Calculated properties

hydroxylated monoclinic HfO2(-111), with 2.3 terminal OH and 2.3 bridging OH per nm², surface O atom (bonded to 3 Hf, and to Hf of the adsorbate; 1.1 Å below the adsorbate-free surface's top heavy atom) beside the adsorbed product of the step O-Hf(C5H5)(NMe2)2* + O3 → O-Hf(C5H5)(NMe2)(NMeCH2-OOOH)* (earlier: HfCp(NMe2)3 binds at O-H and loses NMe2 as HNMe2), coverage 0.76 per nm² by HSE06 ΔSCF on r2SCAN+rVV10 geometries (remark: its lab check passed, but had no case like this; the product may have lower forms) -> O 1s binding energy (referenced to the vacuum level of the adsorbate-free surface, calibrated to one measured line) 535.16 eV, O 1s binding energy shift relative to the substrate peak -0.04 eV
sinoite (disilicon dinitride oxide), Ge replacing Si, minimum-energy configuration at every charge state by HSE06 (remark: not checked against measurements) -> relaxation volume ΔV_rel of the 0 charge state 4.3 Å³, slope of the defect formation energy versus biaxial strain in the (001) plane (tensile positive) for charge state 0 -65 meV/%, strain derivative of the defect formation energy under uniaxial tension along [100], charge state 0 -28 meV/%
inward migration of atomic nitrogen at the (0001) surface of ruthenium, N coverage 5.2 nm⁻² (3 per cell), least strongly bound atom, lowest-energy subsurface site at depth ≤ 2.15 Å → lowest-energy site at depth 2.15–4.3 Å, others stay on the surface by r2SCAN+rVV10 + harmonic transition-state theory on rescaled rev-vdW-DF2 geometries and vibrations (remark: not checked against measurements) -> log10 of the rate coefficient in 1/s at 200 °C -6.0, log10 of the rate coefficient in 1/s at 300 °C -2.6, log10 of the rate coefficient in 1/s at 400 °C -0.3
the gas-phase dissociation PdO2 → PdO + O by r2SCAN-D4//ωB97X-D3(BJ) (remark: not checked against measurements; a ground state's spin is unsure) -> 0 K bond dissociation energy 3.27 eV
WC (P-6m2), free-standing 0.44 nm thick (11-20) film, 3 atomic layers, 300 K, current along [1-100] by PBEsol on rescaled r2SCAN geometries (remark: not checked against measurements; functionals differ widely on its moments) -> ballistic electrical conductance per unit transverse length 3.93 G₀/nm, specific ballistic conductance G_b/A 0.699 ×10¹⁵ S/m², ballistic conductance per unit area normalised by its bulk value 2.31, σ/σ_bulk in the constant relaxation time approximation with τ = τ_bulk 1.44
Gd-doped wurtzite Al0.83Sc0.17N with Gd on 8.33% of cation sites, zero stress, single Al36Sc8Gd4N48 SQS, monodomain state by r2SCAN+rVV10 (remark: this method missed its lab check) -> piezoelectric tensor component d33 13.3 pm/V, piezoelectric tensor component d31 -5.2 pm/V, piezoelectric tensor component d15 -3.4 pm/V, film piezoelectric modulus d33,f under substrate clamping, along c 8.21 pm/V
clean W(110), reaction Hf(MeCp)2Me(OMe) → C14H19HfO* + H* (by C-H scission; Hf(MeCp)2Me(OMe) = methoxo(methyl)bis(methylcyclopentadienyl)hafnium) at a full inhibitor layer of butylphosphonic acid (bound by BuPO3H2 → PC4H10O3* + ½ H2; 5.4 per nm²), less one molecule per cell,, at a gas pressure of 10 Pa, in a 1.48 nm² simulation cell by transition-state theory on rev-vdW-DF2//r2SCAN+rVV10 (remark: not checked against measurements; from a constrained structure, not a true saddle; the reference layer relaxed to a lower form; with estimated vibrations) -> log10 k_fwd (k_fwd in s⁻¹, adsorbed reactant) at 250 °C -33.3
α-quartz silicon(IV) oxide (P3_221, #154), complex of a H interstitial defect and As replacing Si, net magnetization 1 μB (q = -1), 0 μB (q = -2), metastable geometry for q = -1 by HISS (remark: one charge is never the lowest (negative U); the pair isn't bound at some charges; this method missed its lab check) -> (−1/−2) thermodynamic transition level above the valence band edge 7.13 eV, (−1/−2) thermodynamic transition level below the conduction band edge 1.84 eV
CuAl2 (copper dialuminide) (I4/mcm, #140), N_i diffusion, along the slowest direction, in the (001) plane by r2SCAN + harmonic transition-state theory (remark: not checked against measurements) -> common logarithm of the diffusion constant in m² s⁻¹ at 100 °C -42.5, common logarithm of the diffusion constant in m² s⁻¹ at 400 °C -26.0, common logarithm of the diffusion constant in m² s⁻¹ at 800 °C -18.3, diffusion E_a (local Arrhenius slope, 400 °C) 2.75 eV, log₁₀[D₀/(m² s⁻¹)] at 400 °C -5.4
wurtzite BeO (P63mc), In on Be's site by DD-RSH-CAM (remark: a charge may not be stable; the host's gap may be too wide; this method missed its lab check) -> (+1/0) thermodynamic transition level above the valence band edge 7.96 eV, donor ionization energy (+1/0) 3.71 eV, acceptor ionization energy (0/−1) 8.19 eV, (0/−1) thermodynamic transition level below the conduction band edge 3.49 eV
glassy Al2O3, reaction Al-O + NH3 → Al-NH2 + H-O of one molecule with one Al-O bond, at one 1.75 Å bond picked for a low product, with the attacked Al bonded to 4 O, and the leaving O to 2 Al at an angle of 141° to the bond, before the molecule comes by r2SCAN+rVV10 (remark: a learned potential made the glass) -> net charge on the attacked Al by Bader partitioning 2.49 e, Bader charge q(O) of the leaving atom -1.64 e
gas-phase reaction Al(acac)3 + HF → AlF(acac)2 + Hacac, acac: acetylacetonato by ωB97M(2)//PBE0-D3(BJ) (remark: not checked against measurements) -> ΔH(298 K) of reaction 20.5 kJ mol⁻¹
4H-carborundum, complex of O replacing C and a C antisite on the Si site, 4H polytype, charge +2, Cs symmetry, atom: the defect's O, with 3 Si as neighbours by r2SCAN -> Einstein wavenumber ν̃_E in the stiffest direction with the remaining atoms held fixed 519 cm-1, second-highest vibrational wavenumber from the single-atom partial Hessian (all other atoms frozen) 504 cm-1, single-atom vibrational frequency in the softest direction with all other atoms frozen 407 cm-1
fluorinated β-Ga2O3 (010) surface with an F coverage of 11.6 nm⁻², reaction Ga(HCOO)2* + F* + HCOOH(g) → Ga(HCOO)3* + HF(g) at a top Ga atom (originally bonded to 3 F and 2 O), 1.37 nm² surface cell by r2SCAN+rVV10 (remark: not checked against measurements; a state may be metastable; the surface is metastable, as it has a lower form) -> energy change on ligand uptake 0.09 eV
a-InZnO (In:Zn = 5:1), O atom (bonded to 3 In; 2.01 Å from the defect) at interstitial H (charge +1; as a hydroxyl; nearest metals In at 2.4 Å, In at 2.5 Å, In at 2.6 Å, In at 2.8 Å and In at 3.3 Å) by r2SCAN (remark: not checked against measurements; a learned potential made the glass; without the cell's charged background, about 0.2 eV higher per unit of positive charge; with the core hole its sign may differ) -> initial-state O 1s binding energy relative to the average for oxygen in the defect-free film 0.08 eV, initial-state O 1s core-level shift (CLS) from the same atom's binding energy in the pristine structure 0.00 eV
H at an interstitial site in amorphous In-Ga-Zn oxide (In:Ga:Zn = 5:1:3 at. ratio) by HSE06 (relaxed in HSE06) (remark: a learned potential made the glass; not checked against measurements; the RPA puts such levels lower in energy) -> σ[ε(+1/-1)] over sites (q = -1: hydride only) 0.19 eV
bare amorphous InGaZnO4, surface O atom (bonded to Ga, and to Si of the adsorbate; 0.2 Å below the adsorbate-free surface's top heavy atom) beside reacted SiH3(NiPr2) (split into C6H16NSi (on Ga and O) and H (on Zn)), coverage 0.86 per nm² by HSE06 ΔSCF on r2SCAN+rVV10 geometries (remark: its lab check passed, but had no case like this; one small patch, and a learned potential made the glass; other products may be lower) -> O 1s binding energy (referenced to the vacuum level of the adsorbate-free surface, calibrated to one measured line) 537.21 eV, O 1s binding energy shift relative to the substrate peak 1.16 eV
2H-tungsten(IV) sulfide (P6_3/mmc, #194), Ti replacing W, 2H polytype, at the measured lattice, charge -2, atom: S with 1 Ti at 2.40 Å and 2 W at 2.40 Å, 2.4 Å from the defect by PBEsol ΔSCF on r2SCAN geometries (remark: such values missed their lab check, which had only other elements) -> S 2p core-level shift relative to the perfect crystal -1.42 eV
aluminum-doped tetragonal Hf0.5Zr0.5O2 (space group P42/nmc) with Al on 6.25% of its cation sites and compensating vacancies on 1.56% of its O sites, ε_xx = ε_yy = -3% referred to the polar phase's (001) plane, this phase's own lowest-energy orientation, one SQS realization, Hf15Zr15Al2O63 by PBEsol (remark: the same calculation in r2SCAN+rVV10 missed its lab check; the tetragonal cell is distorted, and is tetragonal only on average) -> energy relative to the polar o-phase (Pca2_1) film -19.9 meV per formula unit
clean Al(111), Cl atom (bonded to Mo, and to Al of the surface; one of 2 alike) of intact adsorbed MoO2Cl2, surface coverage 0.91 nm⁻² by r2SCAN ΔSCF on r2SCAN+rVV10 geometries (remark: its lab check passed, but had no case like this; partly dissociated, with a bond stretched by over 18%; at best metastable, as a reacted form is lower) -> Cl 2p3/2 XPS peak position on a Fermi-referenced binding-energy scale calibrated with one measured line 198.57 eV
a 4-atom Ru cluster on TiN(111), with a full layer of O in the places of the next N, lowest form found, unreacted with the surface by PBEsol (remark: the same calculation in r2SCAN+rVV10 missed its lab check; an idealized termination) -> binding energy per atom relative to isolated adatoms (positive = bound) 0.87 eV, ΔE for detaching one adatom to infinite separation on the surface 2.98 eV, energy per atom relative to the bulk metal 3.18 eV, cohesive energy per atom of the adsorbed cluster, including its bonding to the surface, vs. free atoms (positive = bound) 4.58 eV
neutral Ne atom interacting with a neutral Cr atom in vacuum, lowest state found, referenced to the free atoms by scalar-relativistic PBE0 (remark: not checked against measurements) -> interatomic potential at 2.6 Å 0.158 eV, interatomic potential at 2.8 Å 0.093 eV
clean germanium (111) surface with a 2×2 array of adatoms, reaction Si2H6(g) → Si2H5* + H* (dissociative adsorption; Si2H5 goes to the Ge rest atom and H to the Ge adatom) at an adatom and the nearest rest atom (bare Ge and bare Ge), 1.66 nm² surface cell by r2SCAN+rVV10 -> interatomic distance of the newly created Si-Ge bond in the reaction product 2.39 Å, interatomic distance of the newly created H-Ge bond in the reaction product 1.55 Å
Si(100)-(2×1), with one H on each dimer atom, reaction Si-H* + PCl3 → Si-Cl* + PHCl2, 1.18 nm² cell, gas at 10 Pa by transition-state theory on r2SCAN+rVV10 (remark: this method missed its lab check on sticking probabilities) -> Arrhenius activation energy of the reaction from the adsorbed state at 250 °C 1.22 eV, log10 of the prefactor of the reaction from the adsorbed state in s⁻¹ at 250 °C 12.4, log10 k_fwd (k_fwd in s⁻¹, adsorbed reactant) at 250 °C 0.6, base-10 logarithm of the reverse rate coefficient in s⁻¹ at 250 °C -4.7, log10 of the reactive uptake coefficient at 250 °C -13.2